Computed values

Os₄EuSb₁₂ in Im3̄ was studied in DFT (PBE), where its ΔEf equals -0.1 eV atom⁻¹.
cinnabar mercury telluride was studied in DFT (PBE), where its ΔEf equals -0.1 eV atom⁻¹. In experiments on HgTe (F-43m), the formation enthalpy is -7.6 kcal/mol (298 K).
TaTiSe₄ in P3̄m1 was studied in MACE-MPA-0 (machine-learned potential) (remark: doubtful: it includes the strain energy of another functional's geometry), where its ΔEf equals -0.9 eV atom⁻¹.
MnFe2Pd3Ni6 in Pm was studied in MACE-MPA-0 (machine-learned potential), where its ΔEf equals -0.1 eV atom⁻¹.